Computed values

the gas-phase dissociative ionization e⁻ + Mo(SiMe3)F5 → Mo(SiMe3)F4⁺ (rearranged) + F + 2 e⁻ was studied in ωB97M-V//ωB97X-D3(BJ) (remark: not checked against measurements; the neutral has a lower form), where its thermochemical reaction threshold ΔE(0 K) equals 10.32 eV. An O atom (neighbours Ga at 2.03 Å (which has 5 O), Ga at 2.07 Å (4 O), In at 2.13 Å (5 O), In at 2.24 Å (4 O); 2.48 Å from the defect) at an O vacancy holding one H (charge 0; as H on metal; the missing O was bonded to 3 In and 1 Ga; nearest metals Ga at 1.8 Å, In at 2.2 Å, In at 2.4 Å, In at 2.8 Å and Ga at 3.0 Å) in amorphous InGaO_x (In/Ga = 1/2) was studied in LAK on r2SCAN geometries (remark: not checked against measurements; a learned potential made the glass; this form is never the stable one in HSE06), where its contact hyperfine parameter for O-17 equals -52.3 MHz, its ¹⁷O hyperfine principal value (smallest in magnitude) equals -43.3 MHz, its ¹⁷O hyperfine principal value (intermediate in magnitude) equals -43.8 MHz and its ¹⁷O hyperfine principal value (largest in magnitude) equals -69.8 MHz. Within rev-vdW-DF2, Cl_Ti in Al₃Ti(110) (Al-terminated, site depth 4.0 Å) (optimized geometry has Cl off its nominal site) (remark: this method missed its lab check on pure metals) is found to have an E_sub (Cl from HCl(g) − ½H₂(g), Ti to Ti(s)) of 2.80 eV. Within one-shot HSE06 on r2SCAN+rVV10 orbitals and geometries, an isolated slab with 8 metal-atom layers built from bulk ferroelectric Pca21 HfO₂ in the (011) orientation (polar axis along c, under -3% biaxial strain, clean surfaces) (remark: not checked against measurements; it may have no barrier to the lower form; only metastable; the k-mesh can miss a band edge) is found to have an ionization potential E_vac − E_VBM at the positively polarized surface of 5.68 eV, an IP on the negative side of the polarization of 7.21 eV, a P+ surface electron affinity of 2.57 eV, a χ (P⁻ surface) of 4.09 eV and a computed band gap (counting any surface states) of 3.11 eV.